- BaCaF2 [R-3m]: PBEsol+D3 (remark: doubtful: it includes the strain energy of another functional's geometry) ΔE_f -2.90 eV/atom
- RbTeS₂ [#1]: DFT-r2SCAN ΔE_f -0.60 eV/atom
- Si₄CGe₃ [#8]: DFT-PBEsol ΔE_f 0.23 eV/atom
- InIr₂Zr [#139]: DFT-r2SCAN ΔE_f -0.73 eV/atom